Computed values

DFT-PBEsol run on SbScF6 in R-3 finished: ΔHf = -3.08 eV per atom
rVV10 run on SnBiTe3 in R-3 finished: ΔHf = -0.16 eV per atom